Calculated properties

According to r2SCAN ΔSCF on r2SCAN+rVV10 geometries, a Si atom (bonded to 2 N and 2 C) of intact adsorbed SiMe2(NMe2)2 on amorphous Al$_{2}$O$_{3}$ surface at a coverage of 7.2 OH per nm² (surface coverage 0.90 nm⁻²) (remark: not checked against measurements; one small patch, and a learned potential made the glass; the surface is metastable, as it has a lower form) has a core-level Si 2p3/2 binding-energy shift (relative to Si bonded to 2 N and 2 C in gaseous SiMe2(NMe2)2) of 0.99 eV, an initial-state part of the Si 2p3/2 shift (relative to Si bonded to 2 N and 2 C in gaseous SiMe2(NMe2)2) of 1.82 eV and a final-state (screening) part of the Si 2p3/2 shift (relative to Si bonded to 2 N and 2 C in gaseous SiMe2(NMe2)2) of -0.83 eV.